DFT results

HfTa2NbN4 [P-6m2], Zr substituting for Hf, 1 in 4 / DFT (PBE) / electronic DOS in a window of about ±0.4 eV centered on the Fermi energy: 0.234 states/eV per atom